SiH3(NiPr2) adsorbed on aminated monoclinic HfO2(001), with 3.8 bridging NH2 and 3.8 bridging OH per nm², coverage 0.95 per nm², intact / r2SCAN+rVV10 (remark: the surface is metastable, as it has a lower form) / shortest bond from adsorbate H to surface Hf 2.45 Å
hydroxylated wurtzite ZnO(0001) surface with a bridging OH density of 5.6 nm⁻², reaction O-ZnEt* + H2O2 → O-Zn(OEt)* + H2O (oxidant's insertion; following O-H* + ZnEt2 → O-ZnEt* + C2H6; the grafted Zn is bonded to one O and one OH of the surface), 1.08 nm² simulation cell / r2SCAN+rVV10 (remark: not checked against measurements; a higher saddle may lie on the way; other bonds change too; the polar slab has an unscreened field; the saddle covers only a later part of the step; the saddle covers only part of the step) / reverse barrier (from the adsorbed products) 3.00 eV